Computed values

crystal, symmetry, case, theory, remark, result
orthorhombic Ba2SnBi2, No. 71, -, r²SCAN+D3(BJ), doubtful: it includes the strain energy of another functional's geometry, enthalpy of formation -0.86 eV per atom
trigonal Ag5In3, No. 156, "neutral silver vacancy (site 1 of 5), periodic cell with 32 atoms", N12, -, density of electronic states g(E) within roughly 0.4 eV on either side of the Fermi level 0.333 states/eV per atom
β-NaFeO2-type MgSiN2, -, "nickel dopant on a silicon site, 1 in every 8 substituted", DFT-PBEsol, -, M_tot per cell 2 μB; largest local magnetic moment (spin contribution) 1.012 μB
Sc2C, P-3m1, "(10-10) surface, 11.4 Å film", DFT (r2SCAN), -, nearest-neighbor distance averaged over all atoms 2.231 Å; film thickness (nucleus to nucleus) 10.09 Å; shortest nearest-neighbor distance 2.155 Å
tetragonal MgAg2GeSe4, No. 82, -, DFT (LDA), -, theoretical band gap 0.27 eV
MgCd2O3, Cc, "(010) surface, 10.4 Å film", DFT-PBEsol, -, valence band maximum below the vacuum level 5.66 eV
tetragonal TaNi2Al3, No. 123, "neutral nickel vacancy, relative to the pure elements, supercell of 24 atoms", DFT-PBEsol, -, formation energy E_f 1.21 eV
Mg6Pt5Au, P2/m, "Ca substituting for Mg (next to 2 Au, 4 Mg and 6 Pt), 1 in 12", SOGGA11, -, density of electronic states g(E) within roughly 0.4 eV on either side of the Fermi level 0.257 states/eV per atom
rhombohedral PtPd3Bi8, No. 148, -, r²SCAN+SOC, -, density of electronic states g(E) within roughly 0.4 eV on either side of the Fermi level 0.444 states/eV per atom
(11-20)-oriented trigonal Ni2AgAl3 surface, No. 156, 6.9-Å-thick slab, GAM, doubtful, density of electronic states g(E) within roughly 0.2 eV on either side of the Fermi level 0.519 states/eV per atom
karelianite (V2O3), -, "lead dopant on a vanadium site, 1 in every 16 substituted", DFT-PBEsol, doubtful, density of electronic states g(E) within roughly 0.4 eV on either side of the Fermi level 0.674 states/eV per atom; spin polarization around the Fermi energy 35.43 %; M_tot per cell 10.35 μB; largest local magnetic moment (spin contribution) 1.337 μB
(100)-oriented tetragonal CaPdGa2Ge surface, No. 107, 4.1-Å-thick slab, hybrid DFT (HSE06), -, theoretical band gap 0.00 eV